{"formula": "gaseous Mo(C4H6)(CO)4", "case": "name: (butadiene)tetracarbonylmolybdenum", "xc": "binary-encounter-Bethe (BEB) theory on Hartree-Fock orbitals with an ωB97M-V threshold", "remark": "not checked against measurements; Hartree-Fock's electronic state may differ from DFT's", "peak total electron-impact ionization cross section [Å²]": 24.5, "electron energy at the peak of the ionization cross section [eV]": 84}
{"formula": "AlN(10-10), with one OH on each top Al and one H on each top N, after replacing 4.3 OH per nm² by Cl", "case": "surface area of 0.93 nm² per cell", "xc": "rev-vdW-DF2//r2SCAN+rVV10", "remark": "the starting surface has a lower form", "shift of the vacuum level from the unmodified surface (against the potential deep in the slab) [eV]": 1.09}
{"formula": "HfCo2Si2", "sg": "I4/mmm", "case": "(110) top surface, current along [1-10], single crystal with fully diffuse surfaces", "xc": "r2SCAN + a Boltzmann size-effect model", "remark": "not checked against measurements; its bulk resistivity comes from a calculation that missed its lab check", "thin-film resistivity at 295 K (5 nm thick) [μΩ cm]": 29.4, "thin-film resistivity at 295 K (10 nm thick) [μΩ cm]": 24.0, "thin-film resistivity at 295 K (20 nm thick) [μΩ cm]": 20.8}
{"formula": "interstitial Cl in amorphous In-Ga-Zn oxide (In:Ga:Zn = 1:3:2)", "case": "charge -1, as a chloride ion, with Cl bonded to Ga at 2.39 Å, Zn at 2.49 Å, Zn at 2.64 Å", "xc": "r2SCAN meta-GGA", "remark": "a learned potential made the glass", "highest harmonic wavenumber of the defect's atoms, with the host held [cm-1]": 273, "Bader charge of that Cl [e]": -0.67}
{"formula": "reaction HI* → H* + I* on N-terminated ε-TaN(10-11)", "xc": "RPBE//rev-vdW-DF2", "remark": "not checked against measurements", "reaction energy (each species adsorbed separately) [eV]": -2.45}
{"formula": "zinc blende Si₀.₅Ge₀.₅", "case": "V_{Si}-V_{Ge} pair, chemically ordered alloy, most stable configuration at every charge state", "xc": "HSEsol", "remark": "the spin is unsure; not checked against measurements", "transition level above valence band (-1/-2) [eV]": 0.67, "pressure coefficient of the transition level's height above the valence band (-1/-2) [meV/GPa]": 40, "pressure coefficient of the transition level's depth below the conduction band (-1/-2) [meV/GPa]": -57}
{"formula": "elementary step CH₃O* + * → CH₃* + O* on TaSi₂(101̄2) with Si termination", "xc": "r2SCAN+rVV10//rev-vdW-DF2", "remark": "not checked against measurements; the surface itself rearranges", "reaction energy (each species adsorbed separately) [eV]": -1.36}
{"formula": "amorphous Y₂O₃ network", "case": "reaction Y-O + H2O → Y-OH + H-O of one molecule with one Y-O bond, at one 3.91 Å bond chosen for a low-lying TS, where the attacked Y has 5 O neighbors and the leaving O has 3 Y, at 81°, 89° and 136° to the bond", "xc": "PBE0-D3(BJ) on r2SCAN+rVV10 geometries", "remark": "a learned potential made the glass; the molecule falls apart with no barrier; the attacked bond doesn't fully break", "calculated gap of the cell at Γ (in the product) [eV]": 5.99}
{"formula": "reaction TiF4* + Al* → TiF3* + AlF* on Al-terminated γ-TiAl(110)", "xc": "harmonic transition-state theory on r2SCAN+rVV10//rev-vdW-DF2", "remark": "the same calculation in rev-vdW-DF2 missed its lab check on barriers; the energy of spin polarization is rev-vdW-DF2's; the saddle is only one stage's, and another may be higher; DFT didn't follow the whole path; the slab's lower magnetic state isn't used", "log10 of the backward rate constant in s⁻¹ (300 °C, per site at unit coverages)": 8.2}
{"formula": "H⁺ release from aqueous [Ru(OH)₃(H₂O)₃]⁺ to form dissolved [Ru(OH)₄(H₂O)₂]", "xc": "ωB97M-V/C-PCM//B3LYP-D4 with no outer waters and a literature proton hydration energy", "remark": "the same calculation in ωB97M-V/SMD missed its lab check", "pKa at 25 °C": -1.4}
{"formula": "free-standing Hf₀.₅Zr₀.₅O₂ slab (parent phase: monoclinic P21/c, orientation: (111), cation layers: 8)", "case": "Hf and Zr ordered in alternating planes, 4 × (O → 2 F) per face per 49 Å² surface cell", "xc": "one-shot HSE06 on r2SCAN+rVV10 orbitals and geometries", "remark": "not checked against measurements; the k-mesh can miss a band edge", "ionisation energy (face with the higher vacuum level) [eV]": 10.64, "ionisation energy (face with the lower vacuum level) [eV]": 10.61, "electron affinity (face with the higher vacuum level) [eV]": 5.12, "electron affinity (face with the lower vacuum level) [eV]": 5.09, "calculated band gap (counting any surface states) [eV]": 5.52}
{"formula": "zinc blende InP", "sg": "F4̄3m, cubic", "case": "Re_{In}, charge state q = 0", "xc": "r2SCAN + T-matrix and Boltzmann transport", "remark": "this method missed its lab check", "lattice thermal conductivity at 300 K (1e17 defects/cm³) [W/(m K)]": 64.1, "lattice thermal conductivity at 300 K (1e18 defects/cm³) [W/(m K)]": 63.3, "lattice thermal conductivity at 300 K (1e19 defects/cm³) [W/(m K)]": 56.8, "lattice thermal conductivity at 300 K (1e20 defects/cm³) [W/(m K)]": 34.3, "lattice thermal conductivity at 300 K (1e21 defects/cm³) [W/(m K)]": 15.2}